Calculated properties

At the DFT-LDA level, Cs2NiPdC4N4Br2 (space group I4/mmm) (remark: doubtful: it includes the strain energy of another functional's geometry) shows a formation energy of -0.32 eV/atom.
According to GGA-PBEsol, MgCd2Sn2Se5 (space group R3m) has a formation energy of -0.61 eV/atom.
According to PET-OMat-S (machine-learned potential), Au3Cu2Zn3 (space group P-62m) has a formation energy of -0.14 eV/atom.
According to r²SCAN, SrMg2H6 (space group P-31m) has a formation energy of -0.39 eV/atom.